With DFT-r2SCAN, we obtain for NiSeO4 (Cmcm) a volumetric mass density of 4.82 g/cc, an E<sub>hull</sub> (compound itself excluded from the hull) of -53 meV atom⁻¹ and a cohesive energy E<sub>c</sub> of 3.97 eV per atom. Experimentally, it has a density of 4.808 g/cm³ (NiSO4 type, 298 K, X-ray density, X-ray powder diffraction).
Calculations on Th<sub>2</sub>O(PO<sub>4</sub>)<sub>2</sub> (C2/m, no. 12) (temperature: 1200) with PET-MAD corrected by r2SCAN yield an average coefficient of linear thermal expansion between 300 K and 1200 K from MD simulations using a DFT-corrected machine-learning potential of -2.1 10⁻⁶/K, an α<sub>max</sub> − α<sub>min</sub> among the a, b and c axes (300 K to 1200 K, MD, DFT-corrected potential) of 18.2 10⁻⁶/K and a magnitude of the average coefficient of linear thermal expansion between 300 and 1200 K of 2.1 10⁻⁶/K.